Simulation summary

Cd₄Te₃Se (Pm3̄m, cubic) by PET-OMat-S (machine-learned potential) -> atomic volume 27.6 Å³/atom
(112̄0) Mg₂ZnS₃ surface (P3̄m1, trigonal), 7.3 Å thick by PBEsol -> ⟨d_NN⟩ 2.369 Å, z_max − z_min of the slab's atomic positions 5.878 Å, minimum interatomic distance 2.271 Å
NbSeTe (P3̄m1, trigonal), sheet, layer number N = 1 by r2SCAN -> density of states within about 0.2 eV of the Fermi energy 0.980 states/eV per atom
(100) ZrPtGe₂ surface (Pmn2₁, orthorhombic), 4.1 Å thick by r2SCAN (remark: doubtful) -> vacuum work function 4.55 eV
rock-salt TiN, point defect V_{Ti}⁰, simulation box of 32 atoms by PBEsol -> mean radial shift ⟨Δr⟩ of the defect's first neighbours (negative if inward) 0.035 Å, displacement d_max of the most displaced host atom 0.060 Å
HfZrN₂ (P6̄m2, hexagonal) by PBE (remark: doubtful: it includes the strain energy of another functional's geometry) -> formation enthalpy -1.71 eV/atom
CdZnTe2 (P3m1), neutral H interstitial, 36-atom cell, from the pure elements by MACE-MPA-0 (machine-learned potential) -> defect formation energy 1.18 eV
IrCu5 (C2/m), (100) surface, 12.5 Å film by PBEsol -> surface formation energy 1.79 J/m²